Relaxed structures from a DFT study of the reaction O-H* + O-Zr(NMe2)3* → (O)2Zr(NMe2)2* + HNMe2 (later ligand exchange; following O-H* + Zr(NMe2)4 → O-Zr(NMe2)3* + HNMe2; the grafted Zr is bonded to one O and one OH of the surface) on α-cristobalite SiO2(101) with 4.9 single silanols per nm²

They can include metastable forms, forms that only their symmetry keeps from distorting, and reference structures, such as a clean host or a free molecule. Many lattices were held, and may come from another functional. Learned potentials proposed many of the starting structures, and made any amorphous part.

A slab (6 C, 33 H, 3 N, 64 O, 32 Si and 1 Zr atoms), relaxed in r2SCAN+rVV10 with the first 40 atoms held:
139
Lattice="12.8567 0 0 -2.0524 12.6918 0 0 0 25" pbc="T T F"
H 7.08 2.814 6
H 3.353 5.987 6
H -0.375 9.16 6
H 8.755 12.333 6
H 1.73 0.184 6.474
H 10.859 3.357 6.474
H 7.132 6.53 6.474
H 3.405 9.703 6.474
O 5.86 1.102 7.332
O 2.133 4.275 7.332
O 11.262 7.448 7.332
O 7.535 10.621 7.332
Si 6.589 2.542 7.355
Si 2.862 5.715 7.355
Si -0.866 8.888 7.355
Si 8.264 12.061 7.355
Si 2.254 0.295 7.843
O 9.267 0.518 7.774
Si 11.383 3.467 7.843
O 5.539 3.691 7.774
Si 7.656 6.64 7.843
O 1.812 6.864 7.774
Si 3.929 9.813 7.843
O 10.941 10.037 7.774
O 0 2.816 7.898
O 9.129 5.989 7.898
O 5.402 9.162 7.898
O 1.675 12.335 7.898
Si 5.232 0.017 8.345
O 2.383 1.84 8.29
Si 1.505 3.19 8.345
O 11.512 5.013 8.29
Si 10.634 6.363 8.345
O 7.785 8.186 8.29
Si 6.907 9.536 8.345
O 4.058 11.358 8.29
O 7.806 2.577 8.414
O 4.078 5.75 8.414
O 0.351 8.923 8.414
O 9.481 12.096 8.414
Si 9.108 1.72 8.852
O 10.408 2.678 8.866
Si 5.379 4.892 8.853
O 6.681 5.849 8.865
Si 1.651 8.063 8.852
O 2.953 9.021 8.866
Si 10.78 11.238 8.854
O -0.775 12.193 8.866
O 5.227 0.681 9.816
O 1.526 3.83 9.823
O 10.66 7.004 9.824
O 6.91 10.185 9.825
O 1.467 7.453 10.336
O 10.569 10.661 10.348
O 8.936 1.144 10.355
O 5.196 4.319 10.352
O 0.077 2.16 11.243
O 9.192 5.341 11.23
O 5.468 8.511 11.237
O 1.721 11.708 11.208
Si 4.542 0.439 11.257
Si 0.856 3.583 11.265
Si 9.982 6.756 11.26
Si 6.255 9.925 11.272
O 3.546 1.649 11.635
O -0.173 4.79 11.586
O 8.962 7.963 11.589
O 5.227 11.117 11.651
Si 9.411 1.364 11.89
Si 5.662 4.533 11.889
Si 1.933 7.692 11.87
Si 11.073 10.854 11.878
O 7.134 3.919 12.15
O 3.404 7.083 12.147
O -0.316 10.23 12.084
O 10.876 0.757 12.171
O 2.057 9.262 12.193
O 9.513 2.929 12.269
O 5.792 6.101 12.26
Si 1.229 10.647 12.349
O -1.667 12.419 12.265
O 5.742 0.465 12.352
Si 12.435 1.118 12.39
O 2.002 3.62 12.401
Si 8.679 4.307 12.376
O 11.135 6.772 12.396
Si 4.949 7.471 12.377
O 7.424 9.953 12.391
Si -0.392 5.912 12.736
Si 8.744 9.083 12.741
Si 5.001 12.302 12.721
O 8.341 0.577 12.824
Si 3.327 2.77 12.802
O 4.61 3.766 12.84
O 0.875 6.915 12.823
O 10.02 10.071 12.834
O 8.914 5 13.836
O 5.184 8.162 13.839
O 1.523 11.291 13.775
O -0.165 1.796 13.851
H 0.755 1.788 14.163
O 3 2.12 14.233
H 9.826 4.963 14.163
O -0.735 5.189 14.157
H 6.102 8.148 14.151
O 8.386 8.354 14.157
O 4.626 11.675 14.202
H -0.332 4.328 14.322
H 8.741 7.468 14.297
H 4.942 10.786 14.417
H 6.354 1.585 14.453
H 3.726 1.692 14.829
H -0.401 12.419 15.101
H 5.817 2.94 15.431
C 6.036 1.862 15.457
Zr 2.425 11.716 15.514
N 4.851 1.111 15.877
H 3.728 8.234 16.017
H 2.073 8.865 15.997
H 6.884 1.716 16.142
H -1.293 11.275 16.116
C -0.521 12.061 16.127
C 3.039 8.931 16.513
N 3.539 10.295 16.483
H 1.142 0.203 16.735
H 5.595 9.812 16.691
N 0.738 11.559 16.65
H 4.103 2.767 16.97
C 4.344 1.703 17.119
H 5.155 11.481 17.11
C 4.812 10.441 17.15
H 3.441 1.188 17.45
H 2.882 8.583 17.547
H 5.088 1.65 17.927
H -0.157 10.211 18.011
C 0.584 11.026 17.986
H 4.753 10.15 18.21
H 1.536 10.638 18.355
H 0.235 11.798 18.69

A slab (6 C, 33 H, 3 N, 64 O, 32 Si and 1 Zr atoms), relaxed in r2SCAN+rVV10 with the first 40 atoms held:
139
Lattice="12.8567 0 0 -2.0524 12.6918 0 0 0 25" pbc="T T F"
H 7.08 2.814 6
H 3.353 5.987 6
H -0.375 9.16 6
H 8.755 12.333 6
H 1.73 0.184 6.474
H 10.859 3.357 6.474
H 7.132 6.53 6.474
H 3.405 9.703 6.474
O 5.86 1.102 7.332
O 2.133 4.275 7.332
O 11.262 7.448 7.332
O 7.535 10.621 7.332
Si 6.589 2.542 7.355
Si 2.862 5.715 7.355
Si -0.866 8.888 7.355
Si 8.264 12.061 7.355
Si 2.254 0.295 7.843
O 9.267 0.518 7.774
Si 11.383 3.467 7.843
O 5.539 3.691 7.774
Si 7.656 6.64 7.843
O 1.812 6.864 7.774
Si 3.929 9.813 7.843
O 10.941 10.037 7.774
O 0 2.816 7.898
O 9.129 5.989 7.898
O 5.402 9.162 7.898
O 1.675 12.335 7.898
Si 5.232 0.017 8.345
O 2.383 1.84 8.29
Si 1.505 3.19 8.345
O 11.512 5.013 8.29
Si 10.634 6.363 8.345
O 7.785 8.186 8.29
Si 6.907 9.536 8.345
O 4.058 11.358 8.29
O 7.806 2.577 8.414
O 4.078 5.75 8.414
O 0.351 8.923 8.414
O 9.481 12.096 8.414
Si 9.105 1.72 8.851
O 10.408 2.675 8.865
Si 5.38 4.894 8.851
O 6.681 5.851 8.864
Si 1.65 8.067 8.856
O 2.956 9.018 8.865
Si 10.779 11.237 8.852
O -0.776 12.194 8.866
O 5.293 0.657 9.816
O 1.535 3.792 9.848
O 10.648 6.999 9.826
O 6.895 10.185 9.826
O 5.192 4.329 10.349
O 10.562 10.656 10.344
O 8.914 1.149 10.354
O 1.443 7.509 10.358
Si 4.512 0.432 11.203
O -0.021 2.173 11.226
O 9.143 5.356 11.23
O 5.436 8.528 11.249
O 1.69 11.702 11.157
Si 0.85 3.546 11.287
Si 9.956 6.759 11.257
Si 6.223 9.942 11.269
O 3.529 1.678 11.45
O -0.123 4.799 11.606
O 8.95 7.979 11.585
O 5.194 11.145 11.627
Si 9.342 1.381 11.899
Si 5.606 4.544 11.899
Si 1.89 7.752 11.898
Si 11.038 10.868 11.878
O -0.348 10.27 12.119
O 10.796 0.757 12.211
O 7.082 3.946 12.185
O 3.355 7.125 12.159
O -1.73 12.44 12.247
O 9.459 2.947 12.271
O 5.722 6.111 12.286
O 2.014 9.314 12.27
O 5.642 0.463 12.384
Si 12.355 1.127 12.373
Si 8.63 4.329 12.383
O 11.108 6.748 12.392
Si 4.901 7.497 12.392
O 7.391 9.966 12.388
Si 1.195 10.715 12.372
O 1.944 3.454 12.48
Si -0.4 5.92 12.742
Si 8.712 9.095 12.737
Si 4.936 12.31 12.715
O 8.248 0.618 12.821
Si 3.343 2.643 12.759
O 4.531 3.759 12.802
O 0.831 6.963 12.84
O 9.981 10.092 12.835
O -0.217 1.8 13.841
O 8.883 5.026 13.84
O 5.115 8.204 13.849
O 1.467 11.463 13.75
H 0.732 1.874 14.024
O 3.279 1.761 14.08
H 9.801 5.005 14.15
O 8.363 8.358 14.15
O -0.74 5.187 14.161
H 6.028 8.222 14.172
O 4.55 11.678 14.177
H -0.393 4.295 14.278
H 8.675 7.45 14.258
H 4.548 10.719 14.294
Zr 4.378 0.131 15.046
H 6.297 3.44 15.122
H -0.81 12.359 15.102
H 7.899 1.67 15.491
H 4.591 3.187 15.522
H 1.573 9.803 15.453
N 5.807 1.474 15.767
C 5.609 2.917 15.805
H 2.295 1.602 15.962
H 7.378 0.118 16.169
C 7.175 1.189 16.168
C -0.612 12.449 16.171
N 2.541 0.714 16.395
H 2.976 9.236 16.381
C 2.14 9.957 16.372
N 2.626 11.323 16.467
H -0.305 11.474 16.554
H 0.525 0.076 16.683
H 5.806 3.304 16.818
H 7.375 1.578 17.18
H 1.495 9.692 17.229
H 4.276 10.86 17.711
C 3.364 11.481 17.706
C 2.793 0.92 17.827
H 3.66 12.52 17.861
H 3.61 1.633 17.953
H 1.897 1.292 18.339
H 1.036 12.662 18.271
H 2.769 11.161 18.579

A slab (6 C, 33 H, 3 N, 64 O, 32 Si and 1 Zr atoms), relaxed in r2SCAN+rVV10 with the first 40 atoms held:
139
Lattice="12.8567 0 0 -2.0524 12.6918 0 0 0 25" pbc="T T F"
H 7.08 2.814 6
H 3.353 5.987 6
H -0.375 9.16 6
H 8.755 12.333 6
H 1.73 0.184 6.474
H 10.859 3.357 6.474
H 7.132 6.53 6.474
H 3.405 9.703 6.474
O 5.86 1.102 7.332
O 2.133 4.275 7.332
O 11.262 7.448 7.332
O 7.535 10.621 7.332
Si 6.589 2.542 7.355
Si 2.862 5.715 7.355
Si -0.866 8.888 7.355
Si 8.264 12.061 7.355
Si 2.254 0.295 7.843
O 9.267 0.518 7.774
Si 11.383 3.467 7.843
O 5.539 3.691 7.774
Si 7.656 6.64 7.843
O 1.812 6.864 7.774
Si 3.929 9.813 7.843
O 10.941 10.037 7.774
O 0 2.816 7.898
O 9.129 5.989 7.898
O 5.402 9.162 7.898
O 1.675 12.335 7.898
Si 5.232 0.017 8.345
O 2.383 1.84 8.29
Si 1.505 3.19 8.345
O 11.512 5.013 8.29
Si 10.634 6.363 8.345
O 7.785 8.186 8.29
Si 6.907 9.536 8.345
O 4.058 11.358 8.29
O 7.806 2.577 8.414
O 4.078 5.75 8.414
O 0.351 8.923 8.414
O 9.481 12.096 8.414
Si 9.107 1.719 8.854
O 10.408 2.676 8.866
Si 5.38 4.895 8.85
O 6.682 5.85 8.864
Si 1.65 8.062 8.851
O 2.953 9.02 8.865
Si 10.779 11.237 8.853
O -0.776 12.194 8.866
O 5.228 0.69 9.813
O 1.527 3.814 9.833
O 10.661 7.002 9.824
O 6.914 10.187 9.824
O 1.46 7.443 10.33
O 10.57 10.653 10.344
O 8.926 1.143 10.356
O 5.203 4.331 10.353
O 9.209 5.327 11.234
O 5.473 8.512 11.233
O 1.721 11.709 11.182
Si 4.55 0.434 11.255
O 0.06 2.156 11.259
Si 0.855 3.57 11.275
Si 9.988 6.749 11.262
Si 6.26 9.926 11.271
O -0.158 4.789 11.596
O 8.961 7.949 11.595
O 5.228 11.112 11.648
O 3.557 1.644 11.653
Si 9.397 1.348 11.894
Si 5.674 4.554 11.886
Si 1.938 7.69 11.859
Si 11.079 10.842 11.872
O 3.407 7.071 12.125
O -0.307 10.221 12.069
O 10.864 0.735 12.162
O 7.138 3.927 12.153
O 2.071 9.261 12.164
O 9.508 2.912 12.279
O 5.805 6.118 12.27
Si 1.241 10.643 12.325
O -1.667 12.408 12.256
O 5.743 0.449 12.355
Si 12.42 1.097 12.391
O 1.996 3.589 12.42
Si 8.688 4.298 12.381
O 11.144 6.771 12.396
Si 4.944 7.48 12.373
O 7.433 9.948 12.386
Si -0.381 5.916 12.739
Si 8.748 9.075 12.742
Si 4.996 12.277 12.743
O 8.33 0.567 12.833
Si 3.348 2.779 12.802
O 4.61 3.795 12.832
O 0.883 6.922 12.823
O 10.031 10.057 12.831
O 1.544 11.284 13.745
O 8.923 4.992 13.841
O 5.14 8.183 13.836
O -0.191 1.753 13.864
H 0.71 1.675 14.212
H 6.15 2.03 14.157
H 9.836 4.959 14.166
O -0.725 5.2 14.164
H 6.049 8.187 14.169
O 8.398 8.354 14.162
O 4.64 11.634 14.21
O 3.074 2.145 14.26
H -0.3 4.354 14.346
H 8.732 7.458 14.292
H 4.739 10.677 14.315
H 3.806 1.892 14.893
C 6.212 2.015 15.245
H 7.221 1.677 15.527
H -0.245 10.356 15.467
Zr 2.241 11.974 15.486
H 6.099 3.052 15.594
H -1.516 11.578 15.568
N 5.186 1.152 15.808
H 1.469 9.095 16.111
C -0.635 11.167 16.089
H 3.035 8.276 16.191
N 0.369 12.192 16.309
N 3.11 10.371 16.437
H 0.966 1.014 16.528
C 2.44 9.1 16.616
H 5.069 9.601 16.665
H 4.914 11.351 16.903
C 1.861 0.617 17.037
H -0.988 10.727 17.035
H 2.577 1.437 17.126
C 4.412 10.392 17.067
C 5.241 1.165 17.267
H 6.269 1.035 17.636
H 4.637 0.345 17.703
H 4.837 2.093 17.696
H 2.261 8.873 17.68
H 1.544 0.329 18.053
H 4.345 10.23 18.155

A slab (6 C, 33 H, 3 N, 64 O, 32 Si and 1 Zr atoms), relaxed in r2SCAN+rVV10 with the first 40 atoms held:
139
Lattice="12.8567 0 0 -2.0524 12.6918 0 0 0 25" pbc="T T F"
H 7.08 2.814 6
H 3.353 5.987 6
H -0.375 9.16 6
H 8.755 12.333 6
H 1.73 0.184 6.474
H 10.859 3.357 6.474
H 7.132 6.53 6.474
H 3.405 9.703 6.474
O 5.86 1.102 7.332
O 2.133 4.275 7.332
O 11.262 7.448 7.332
O 7.535 10.621 7.332
Si 6.589 2.542 7.355
Si 2.862 5.715 7.355
Si -0.866 8.888 7.355
Si 8.264 12.061 7.355
Si 2.254 0.294 7.843
O 9.266 0.518 7.774
Si 11.383 3.467 7.843
O 5.539 3.691 7.774
Si 7.656 6.64 7.843
O 1.812 6.864 7.774
Si 3.929 9.813 7.843
O 10.942 10.037 7.774
O 0 2.816 7.898
O 9.129 5.989 7.898
O 5.402 9.162 7.898
O 1.675 12.335 7.898
Si 5.232 0.017 8.345
O 2.383 1.84 8.29
Si 1.505 3.19 8.345
O 11.512 5.013 8.29
Si 10.634 6.363 8.345
O 7.785 8.186 8.29
Si 6.907 9.536 8.345
O 4.058 11.358 8.29
O 7.806 2.577 8.414
O 4.078 5.75 8.414
O 0.351 8.923 8.414
O 9.48 12.096 8.414
Si 9.108 1.72 8.853
O 10.408 2.677 8.866
Si 5.379 4.893 8.853
O 6.681 5.85 8.865
Si 1.652 8.063 8.852
O 2.954 9.021 8.866
Si 10.779 11.238 8.853
O -0.775 12.193 8.867
O 5.228 0.682 9.815
O 1.526 3.83 9.823
O 10.66 7.003 9.825
O 6.912 10.186 9.825
O 1.469 7.459 10.339
O 10.565 10.661 10.347
O 8.937 1.145 10.357
O 5.195 4.319 10.352
O 0.076 2.162 11.245
O 9.192 5.34 11.234
O 5.471 8.511 11.236
O 1.724 11.708 11.208
Si 4.544 0.44 11.257
Si 0.856 3.585 11.265
Si 9.983 6.755 11.262
Si 6.257 9.925 11.271
O 3.548 1.649 11.634
O -0.171 4.794 11.584
O 8.963 7.963 11.592
O 5.227 11.115 11.649
Si 9.411 1.363 11.893
Si 5.661 4.533 11.889
Si 1.934 7.698 11.873
Si 11.072 10.855 11.876
O 7.132 3.918 12.15
O -0.317 10.229 12.076
O 10.877 0.758 12.176
O 3.405 7.088 12.151
O 2.058 9.267 12.203
O 9.511 2.928 12.275
O 5.792 6.101 12.261
Si 1.226 10.65 12.35
O -1.667 12.419 12.262
O 5.745 0.465 12.351
Si 12.436 1.119 12.392
O 2.002 3.622 12.399
Si 8.677 4.306 12.379
O 11.136 6.773 12.397
Si 4.951 7.473 12.377
O 7.425 9.954 12.39
Si -0.39 5.913 12.736
Si 8.745 9.084 12.742
Si 5.002 12.299 12.721
O 8.343 0.574 12.827
Si 3.327 2.77 12.801
O 4.608 3.768 12.84
O 0.876 6.918 12.824
O 10.021 10.072 12.835
O 8.908 4.999 13.84
O 5.192 8.166 13.837
O 1.51 11.301 13.774
O -0.159 1.792 13.854
H 6.112 8.156 14.143
H 0.764 1.789 14.158
O 2.997 2.121 14.232
H 9.818 4.96 14.168
O -0.73 5.188 14.157
O 8.385 8.358 14.158
O 4.628 11.669 14.201
H -0.326 4.327 14.319
H 8.739 7.471 14.298
H 4.92 10.768 14.401
H 6.375 1.563 14.466
H 3.723 1.686 14.822
H -0.385 12.445 15.123
H 5.79 2.94 15.385
C 6.027 1.867 15.452
Zr 2.42 11.713 15.513
N 4.848 1.108 15.872
H 3.646 8.206 15.942
H 2.013 8.892 15.916
H -1.285 11.292 16.12
C -0.511 12.074 16.145
H 6.862 1.76 16.161
C 2.975 8.916 16.444
N 3.523 10.262 16.446
H 5.555 9.69 16.642
N 0.744 11.56 16.666
H 1.153 0.211 16.76
H 4.077 2.775 16.932
C 4.326 1.716 17.101
C 4.802 10.347 17.112
H 5.189 11.371 17.082
H 3.426 1.199 17.434
H 2.793 8.553 17.468
H 5.066 1.682 17.915
H -0.154 10.215 18.027
C 0.593 11.024 18
H 4.734 10.045 18.169
H 1.544 10.627 18.362
H 0.255 11.797 18.709

A slab (6 C, 33 H, 3 N, 64 O, 32 Si and 1 Zr atoms), relaxed in r2SCAN+rVV10 with the first 40 atoms held:
139
Lattice="12.8567 0 0 -2.0524 12.6918 0 0 0 25" pbc="T T F"
H 7.08 2.814 6
H 3.353 5.987 6
H -0.375 9.16 6
H 8.755 12.333 6
H 1.73 0.184 6.474
H 10.859 3.357 6.474
H 7.132 6.53 6.474
H 3.405 9.703 6.474
O 5.86 1.102 7.332
O 2.133 4.275 7.332
O 11.262 7.448 7.332
O 7.535 10.621 7.332
Si 6.589 2.542 7.355
Si 2.862 5.715 7.355
Si -0.866 8.888 7.355
Si 8.264 12.061 7.355
Si 2.254 0.294 7.843
O 9.266 0.518 7.774
Si 11.383 3.467 7.843
O 5.539 3.691 7.774
Si 7.656 6.64 7.843
O 1.812 6.864 7.774
Si 3.929 9.813 7.843
O 10.942 10.037 7.774
O 0 2.816 7.898
O 9.129 5.989 7.898
O 5.402 9.162 7.898
O 1.675 12.335 7.898
Si 5.232 0.017 8.345
O 2.383 1.84 8.29
Si 1.505 3.19 8.345
O 11.512 5.013 8.29
Si 10.634 6.363 8.345
O 7.785 8.186 8.29
Si 6.907 9.536 8.345
O 4.058 11.358 8.29
O 7.806 2.577 8.414
O 4.078 5.75 8.414
O 0.351 8.923 8.414
O 9.48 12.096 8.414
Si 9.108 1.72 8.852
O 10.408 2.678 8.867
Si 5.378 4.893 8.853
O 6.681 5.85 8.865
Si 1.651 8.063 8.852
O 2.953 9.021 8.866
Si 10.78 11.238 8.854
O -0.775 12.194 8.866
O 5.226 0.679 9.817
O 1.525 3.833 9.822
O 10.659 7.004 9.825
O 6.91 10.184 9.827
O 1.465 7.454 10.337
O 8.938 1.146 10.357
O 5.195 4.319 10.352
O 10.574 10.664 10.351
O 0.072 2.166 11.243
O 9.18 5.349 11.231
O 5.459 8.519 11.242
O 1.713 11.716 11.219
Si 4.537 0.445 11.258
Si 0.851 3.589 11.262
Si 9.978 6.76 11.26
Si 6.252 9.929 11.273
O 3.546 1.66 11.631
O -0.178 4.797 11.58
O 8.963 7.973 11.586
O 5.228 11.125 11.65
Si 9.409 1.372 11.891
Si 5.657 4.539 11.889
Si 1.928 7.696 11.871
Si 11.071 10.861 11.883
O -0.319 10.238 12.102
O 10.873 0.767 12.182
O 7.127 3.922 12.156
O 3.398 7.085 12.153
O 2.053 9.266 12.192
O 9.509 2.938 12.268
O 5.789 6.108 12.256
O -1.67 12.427 12.267
O 5.737 0.468 12.355
Si 12.433 1.127 12.393
O 1.996 3.629 12.399
Si 8.672 4.314 12.378
O 11.127 6.772 12.4
Si 4.942 7.476 12.38
O 7.418 9.955 12.395
Si 1.229 10.651 12.36
Si -0.396 5.914 12.735
Si 8.742 9.088 12.742
Si 5 12.31 12.719
O 8.338 0.588 12.826
Si 3.321 2.779 12.8
O 4.601 3.779 12.841
O 0.867 6.921 12.823
O 10.014 10.081 12.838
O 8.909 5.005 13.839
O 5.179 8.159 13.845
O 1.534 11.288 13.786
O -0.16 1.805 13.853
H 6.099 8.147 14.149
H 0.763 1.799 14.158
O 2.995 2.126 14.228
H 9.823 4.97 14.16
O -0.734 5.184 14.155
O 8.389 8.352 14.155
O 4.629 11.684 14.202
H -0.338 4.317 14.308
H 8.736 7.461 14.283
H 6.338 1.637 14.391
H 4.968 10.806 14.425
H 3.736 1.728 14.839
H -0.376 12.449 15.038
C 6.047 1.918 15.402
H 5.838 2.997 15.38
Zr 2.431 11.776 15.513
N 4.867 1.177 15.851
H 6.911 1.765 16.067
H -1.287 11.354 16.088
C -0.514 12.138 16.077
H 2.286 8.789 16.154
H 3.997 8.372 16.332
H 1.143 0.308 16.64
N 3.53 10.425 16.582
N 0.736 11.656 16.641
C 3.197 9.021 16.716
H 4.159 2.834 16.97
H 5.611 10.257 16.967
C 4.402 1.769 17.11
H 4.927 11.878 17.18
C 4.719 10.808 17.309
H 3.51 1.256 17.471
H 3.017 8.75 17.769
H 5.174 1.714 17.893
H -0.19 10.377 18.047
C 0.561 11.182 17.996
H 4.618 10.619 18.39
H 1.504 10.799 18.391
H 0.212 11.987 18.664

A slab (6 C, 33 H, 3 N, 64 O, 32 Si and 1 Zr atoms), relaxed in r2SCAN+rVV10 with the first 40 atoms held:
139
Lattice="12.8567 0 0 -2.0524 12.6918 0 0 0 25" pbc="T T F"
H 7.08 2.814 6
H 3.353 5.987 6
H -0.375 9.16 6
H 8.755 12.333 6
H 1.73 0.184 6.474
H 10.859 3.357 6.474
H 7.132 6.53 6.474
H 3.405 9.703 6.474
O 5.86 1.102 7.332
O 2.133 4.275 7.332
O 11.262 7.448 7.332
O 7.535 10.621 7.332
Si 6.589 2.542 7.355
Si 2.862 5.715 7.355
Si -0.866 8.888 7.355
Si 8.264 12.061 7.355
Si 2.254 0.294 7.843
O 9.266 0.518 7.774
Si 11.383 3.467 7.843
O 5.539 3.691 7.774
Si 7.656 6.64 7.843
O 1.812 6.864 7.774
Si 3.929 9.813 7.843
O 10.942 10.037 7.774
O 0 2.816 7.898
O 9.129 5.989 7.898
O 5.402 9.162 7.898
O 1.675 12.335 7.898
Si 5.232 0.017 8.345
O 2.383 1.84 8.29
Si 1.505 3.19 8.345
O 11.512 5.013 8.29
Si 10.634 6.363 8.345
O 7.785 8.186 8.29
Si 6.907 9.536 8.345
O 4.058 11.358 8.29
O 7.806 2.577 8.414
O 4.078 5.75 8.414
O 0.351 8.923 8.414
O 9.48 12.096 8.414
Si 9.105 1.719 8.849
Si 10.777 11.24 8.849
O 10.407 2.676 8.865
Si 5.375 4.893 8.856
O 6.682 5.844 8.867
Si 1.649 8.068 8.859
O 2.957 9.015 8.865
O -0.773 12.191 8.865
O 5.319 0.618 9.843
O 1.543 3.826 9.826
O 10.622 6.985 9.837
O 6.958 10.154 9.827
O 8.906 1.135 10.34
O 10.542 10.689 10.347
O 5.157 4.341 10.361
O 1.428 7.537 10.37
O 0.015 2.16 11.166
Si 0.846 3.554 11.25
O 1.753 11.64 11.19
Si 4.597 0.358 11.258
O 9.136 5.377 11.304
Si 9.963 6.773 11.295
O 5.45 8.525 11.265
Si 6.268 9.927 11.259
O 3.603 1.601 11.52
O 5.266 11.169 11.516
O -0.146 4.779 11.593
O 8.983 8.007 11.644
Si 9.355 1.364 11.875
Si 5.601 4.529 11.906
Si 1.894 7.728 11.912
Si 11.047 10.899 11.869
O -0.349 10.253 12.045
O 10.824 0.747 12.141
O 7.071 3.9 12.14
O 3.368 7.103 12.108
O 9.465 2.932 12.238
Si 12.371 1.145 12.332
O 5.707 6.085 12.335
O -1.681 12.469 12.261
O 1.974 3.474 12.407
Si 8.613 4.298 12.398
O 11.138 6.74 12.405
Si 4.908 7.489 12.398
O 2.001 9.278 12.365
O 7.403 9.944 12.406
Si 1.177 10.675 12.374
O 5.687 0.32 12.483
Si 3.327 2.64 12.74
Si 5.036 12.196 12.744
O 8.284 0.599 12.816
O 4.558 3.709 12.842
Si -0.39 5.886 12.753
Si 8.755 9.135 12.795
O 0.858 6.909 12.851
O 10.006 10.155 12.851
O -0.268 1.891 13.775
O 1.322 11.462 13.766
O 8.751 4.887 13.906
O 5.179 8.129 13.87
H 5.073 9.087 13.975
O 3.131 1.814 14.099
H 0.651 1.92 14.077
H 6.411 2.211 14.129
O 4.941 11.314 14.091
H -0.535 4.174 14.174
O -0.679 5.13 14.167
H 9.627 5.177 14.191
O 8.611 8.487 14.271
H 7.788 8.017 14.443
H 4.277 11.544 14.817
H -1.067 12.589 14.985
Zr 3.834 0.15 15.142
C 6.496 2.317 15.211
H 4.535 2.734 15.373
H 6.871 3.324 15.428
H 7.221 1.588 15.575
H 1.882 10.223 15.75
N 5.175 2.086 15.83
H 3.519 9.647 16.063
C -1.026 12.548 16.078
N 3.298 11.764 16.177
C 2.774 10.4 16.358
H -1.467 11.585 16.374
H 0.383 0.659 16.469
N 0.344 12.664 16.551
H 6.973 0.205 16.911
H 5.169 11.154 16.95
C 4.418 11.947 17.083
C 5.164 2.414 17.266
H 5.526 3.434 17.441
H 2.508 10.22 17.408
H 4.145 2.327 17.648
H 5.801 1.721 17.814
C 0.466 12.433 17.972
H 4.093 11.913 18.135
H 0.072 11.445 18.255
H 1.514 12.481 18.281
H 1.959 0.493 18.55

A slab (4 C, 26 H, 2 N, 64 O, 32 Si and 1 Zr atoms), relaxed in r2SCAN+rVV10 with the first 40 atoms held:
129
Lattice="12.8567 0 0 -2.0524 12.6918 0 0 0 25" pbc="T T F"
H 7.08 2.814 6
H 3.353 5.987 6
H -0.375 9.16 6
H 8.755 12.333 6
H 1.73 0.184 6.474
H 10.859 3.357 6.474
H 7.132 6.53 6.474
H 3.405 9.703 6.474
O 5.86 1.102 7.332
O 2.133 4.275 7.332
O 11.262 7.448 7.332
O 7.535 10.621 7.332
Si 6.589 2.542 7.355
Si 2.862 5.715 7.355
Si -0.866 8.888 7.355
Si 8.264 12.061 7.355
Si 2.254 0.294 7.843
O 9.266 0.518 7.774
Si 11.383 3.467 7.843
O 5.539 3.691 7.774
Si 7.656 6.64 7.843
O 1.812 6.864 7.774
Si 3.929 9.813 7.843
O 10.942 10.037 7.774
O 0 2.816 7.898
O 9.129 5.989 7.898
O 5.402 9.162 7.898
O 1.675 12.335 7.898
Si 5.232 0.017 8.345
O 2.383 1.84 8.29
Si 1.505 3.19 8.345
O 11.512 5.013 8.29
Si 10.634 6.363 8.345
O 7.785 8.186 8.29
Si 6.907 9.536 8.345
O 4.058 11.358 8.29
O 7.806 2.577 8.414
O 4.078 5.75 8.414
O 0.351 8.923 8.414
O 9.48 12.096 8.414
Si 10.773 11.239 8.849
Si 9.105 1.719 8.851
O 10.409 2.672 8.865
Si 5.381 4.895 8.851
O 6.682 5.851 8.864
Si 1.65 8.066 8.858
O 2.955 9.019 8.866
O -0.772 12.185 8.869
O 5.273 0.621 9.843
O 1.538 3.791 9.842
O 10.68 7.008 9.822
O 6.932 10.183 9.822
O 8.892 1.147 10.345
O 10.496 10.68 10.338
O 5.206 4.329 10.353
O 1.457 7.51 10.366
O 9.262 5.287 11.199
O 5.479 8.504 11.214
Si 4.614 0.371 11.292
O 0.108 2.106 11.287
Si 0.898 3.521 11.296
Si 10.021 6.717 11.259
Si 6.271 9.917 11.263
O 1.75 11.66 11.271
O 3.62 1.604 11.617
O -0.126 4.73 11.62
O 8.975 7.896 11.608
O 5.254 11.115 11.627
Si 9.406 1.329 11.87
Si 5.701 4.547 11.88
Si 1.929 7.697 11.907
O -0.356 10.155 11.934
Si 11.034 10.815 11.854
O 10.869 0.674 12.045
O 7.174 3.932 12.117
O 3.411 7.098 12.124
O 9.55 2.889 12.273
O 5.806 6.112 12.269
O 2.015 9.253 12.342
O -1.671 12.359 12.328
O 5.751 0.354 12.448
Si 12.4 1.061 12.4
O 2.063 3.55 12.419
Si 8.728 4.276 12.355
O 11.176 6.727 12.392
Si 4.955 7.481 12.364
O 7.44 9.903 12.382
Si 1.137 10.612 12.357
Si 8.744 9.024 12.748
O 8.349 0.578 12.832
Si 3.418 2.733 12.775
O 4.657 3.768 12.83
Si -0.362 5.859 12.754
O 0.901 6.866 12.845
O 10.024 10.012 12.836
Si 5.061 12.228 12.794
O 8.955 4.994 13.806
O 5.153 8.193 13.821
O 1.13 11.31 13.809
O -0.278 1.732 13.861
H 9.864 4.955 14.142
O 3.27 1.991 14.196
O -0.708 5.13 14.173
H 6.062 8.211 14.156
O 8.402 8.302 14.168
O 4.929 11.527 14.249
H -0.367 4.233 14.289
H 8.681 7.381 14.262
H 4.773 10.574 14.256
H 0.257 1.2 14.528
Zr 3.024 0.203 14.984
H -1.613 11.077 15.072
H 9.949 12.095 15.716
N 1.079 0.273 15.764
C -1.855 11.805 15.851
N 4.35 0.015 16.492
H 5.209 1.93 16.465
H 6.359 0.604 16.733
H 1.704 10.69 16.669
H -0.185 1.607 16.82
H 1.518 2.077 16.766
H -1.772 11.303 16.827
C 0.844 1.218 16.852
H 3.441 10.968 16.872
C 5.344 0.962 16.957
C 2.446 11.388 17.08
H 1 0.759 17.839
H 5.271 1.119 18.043
H 2.303 11.413 18.17
